First-principles data

We ran r2SCAN meta-GGA on CuPS3(101) (P4_2/mnm, no. 136) (remark: on (101), next to P and S) and found that its barrier to splitting gaseous H2 in r2SCAN is 1.482 eV, its energy of H2's fragments side by side in r2SCAN is -0.04 eV and its transition-state energy for splitting H2 in r2SCAN is 1.48 eV.
When AlCo2Gd2(001) (Immm, no. 71) is calculated with r2SCAN meta-GGA, the work function is 2.19 eV.
We ran r2SCAN meta-GGA on Ge16LuO56Sc15 (R-3m, no. 166) and found that its net moment is 0.00 μB/atom.
When As4MgSi2Zn(100) (I-4, no. 82) is calculated with r2SCAN meta-GGA, the adsorption energy of whole H2 in r2SCAN is -0.10 eV.
We ran r2SCAN meta-GGA on LiCaAlN2 (P21/c) and found that its hole self-trapping energy is 0.234 eV and its depth of the self-trapped hole's level is 0.87 eV.
When NbPdTi2(110) (Fm-3m, no. 225) is calculated with r2SCAN meta-GGA, the work function is 4.25 eV.
We ran r2SCAN meta-GGA on BaRu4Sn6 (I-42m, no. 121) and found that its net moment is 0.00 μB/atom.
When zircon-type O4ScV is calculated with r²SCAN+U, the shear modulus is 47 GPa and the Young's modulus is 129 GPa.
We ran r2SCAN meta-GGA on BaSr2Al5 (P63/mmc) and found that its spin polarisation of the current, negative for the minority spin is 0.00 %, its lowest plasma frequency of any direction is 2.48 eV, its highest plasma frequency of any direction is 3.04 eV, its resistivity times mean free path is 29.6 10⁻¹⁶ Ω m², its resistivity times mean free path, along the best axis is 28.3 10⁻¹⁶ Ω m² and its resistivity times mean free path, along the worst axis is 32.6 10⁻¹⁶ Ω m².
When a substitutional Ta impurity at the Te site (TaTe) in Bi2O16Te2W3 (C2/c, no. 15) is calculated with the study of a defect in HSE06 (with r²SCAN's lattice and size correction), the defect's donor level by HSE06, below the conduction-band bottom is 1.01 eV, the defect's acceptor level by HSE06, above the valence-band top is 3.42 eV and the defect's deepest level by HSE06, from the nearer band edge is 1.01 eV.
We ran r2SCAN meta-GGA on NiRh3(111) (Pm-3m, no. 221) (spin polarization neglected) and found that its work function is 5.16 eV.
When CdHg2MgSe4(001) (I-42m, no. 121) is calculated with r²SCAN+rVV10, the surface energy is 0.28 J/m2.
We ran r²SCAN+rVV10 on N3Sc2Ti (P-3m1, no. 164) and found that its density is 4.71 g/cm³, its energy above competing phases is 1 meV/atom, its cohesive energy is 6.81 eV/atom and its states at Fermi level is 0.21 per eV per atom.
When Al5Hf2Ni3 (Cmc2_1, no. 36) is calculated with r2SCAN meta-GGA, the volume is 14.8 Å³/atom.
When Ga2GeMgN4 (I-42m, no. 121) is calculated with HSE06 hybrid DFT, the calculated least direct gap is 3.40 eV.
We ran r²SCAN+rVV10 on CsSe3Sn(11-1) (P-1, no. 2) and found that its surface energy is 0.25 J/m2.
When HfSnTe4 (Cmc2_1, no. 36) is calculated with r2SCAN meta-GGA, the distance from the electrons' edge to the other spin's is 0.00 eV, the electrons' distance to the next band at their edge is 0.00 eV, the holes' least distance to the next band, among the states near their edge is 0.37 eV, the hole mass in the lightest direction is 0.21 mₑ, the hole mass in the heaviest direction is 0.83 mₑ and the distance from the holes' edge to the other spin's is 0.00 eV.
We ran HSE06 hybrid DFT on Cu8Ga7O16Ta (P1, no. 1) and found that its calculated least direct gap is 2.07 eV.
We ran HSE06 hybrid DFT on Si4SeS3 (P-1) and found that its calculated band gap is 0.39 eV.
We ran HSE06 hybrid DFT on calcium ferrite-type CaAl2O4 (Pnma) and found that its calculated least direct gap is 6.76 eV, its density is 4.00 g/cm³ and its energy above competing phases is 45 meV/atom. As measured, CaAl2O4 (P21/c) has a density of 2.98 g/cm³ (printed as relative density).
We ran r2SCAN meta-GGA on the neutral N vacancy (VN) in N2ScTa (P6_3/mmc, no. 194) and found that its change of the net moment by a vacancy is 0.00 μB.
When NNi2Si2Sr(101) (I4/mmm, no. 139) is calculated with r2SCAN meta-GGA (remark: on (101), with the saddle 0.40 eV below the gas), the barrier to splitting gaseous H2O in r2SCAN is 0.00 eV.
When Ir2MgSi (P4/mmm, no. 123) is calculated with r2SCAN meta-GGA, the shear modulus is 98 GPa and the Young's modulus is 251 GPa.
When MgS2Zn (I-42d, no. 122) is calculated with r²SCAN+rVV10, the density is 3.06 g/cm³, the energy above competing phases is 42 meV/atom and the cohesive energy is 3.71 eV/atom.
We ran GGA-PBEsol on the (100) surface of rock-salt ZrN (Fm-3m) and found that its work function is 2.33 eV. In the lab, ZrN (Fm-3m) shows a work function of 3.9 eV.
When Bi5O12Sm3 (P1, no. 1) is calculated with HSE06 hybrid DFT, the energy of formation is -1.98 eV/atom.
We ran r²SCAN+rVV10 on a neutral Pb vacancy in Pb4SnTe5 (R-3m) (Pb-rich) and found that its defect formation energy is 1.39 eV.
We ran r²SCAN+rVV10 on In2S3TeZn(001) (Pm, no. 6) and found that its surface energy is 0.13 J/m2.
When Mo9Se11 (P6_3/m, no. 176) is calculated with r2SCAN meta-GGA, the energy of formation is -0.57 eV/atom.
When 2H-MoS2 is calculated with DD-r²SCANH with spin-orbit coupling, the excess of the least direct gap over the band gap by DD-r2SCANH is 0.63 eV.
We ran r2SCAN meta-GGA on Hg6Tl2Te (Fmmm) and found that its net moment is 0.00 μB/atom.
We ran r²SCAN+rVV10 on Ca3TlBi2 (P4/mmm) and found that its volume is 29.8 Å³/atom.